Computed values

When a Zn atom (bonded to 4 O; 2.53 Å from the defect) at interstitial H (charge -1; as a hydroxyl; nearest metals Zn at 2.5 Å, Zn at 2.5 Å, Zn at 3.3 Å, Zn at 3.4 Å and Zn at 3.6 Å) in amorphous Ga-Zn-O with Ga:Zn = 1:5 is calculated with HSE06 on r²SCAN geometries (remark: such values missed their lab check; a learned potential made the glass; it may ionize in a larger cell; metals trap two of the electrons, and in HSE06 such forms are almost never as stable as charge +1), the quadrupole coupling C_Q of ⁶⁷Zn is -7.5 MHz.
When a Zn atom (bonded to 5 O; 3.70 Å from the defect) at an O vacancy (charge +2; the missing O was bonded to 3 In and 1 Zn; nearest metals In at 2.2 Å, Zn at 2.2 Å, In at 2.5 Å, In at 2.5 Å and Zn at 3.2 Å) in amorphous In-Zn oxide (In:Zn = 1:2) is calculated with r²SCAN (remark: such values missed their lab check; a learned potential made the glass; includes a lasting rearrangement of the glass), the quadrupole coupling C_Q of ⁶⁷Zn is 27.0 MHz and the field-gradient asymmetry η is 0.30.
When a Zn atom (bonded to 4 O; 3.24 Å from the defect) at an O vacancy with one H 4.0 Å away (charge -1; as H on metal; the missing O was bonded to 1 Ga and 2 Zn; the metals nearest to the vacant site are Zn at 1.4 Å, Zn at 1.7 Å, Ga at 2.1 Å, Ga at 3.1 Å and Zn at 3.2 Å) in amorphous Ga-Zn-O with Ga:Zn = 1:2 is calculated with LAK on r²SCAN geometries (remark: such values missed their lab check; a learned potential made the glass; metals trap two of the electrons, and in HSE06 such forms are almost never as stable as charge +1), the quadrupole coupling C_Q of ⁶⁷Zn is -22.0 MHz.
When a Zn atom (bonded to 4 O; 2.66 Å from the defect) at an O vacancy holding one H (charge -1; as H on metal; the missing O was bonded to 2 In and 2 Zn; nearest metals Zn at 1.8 Å, In at 2.3 Å, In at 2.4 Å, Zn at 2.7 Å and Zn at 3.6 Å) in amorphous In-Zn-O with In:Zn = 1:5 is calculated with LAK on r²SCAN geometries (remark: such values missed their lab check; a learned potential made the glass; it may ionize in a larger cell; metals trap two of the electrons, and in HSE06 such forms are almost never as stable as charge +1; the sign means little, as η is near 1), the quadrupole coupling C_Q of ⁶⁷Zn is 28.2 MHz.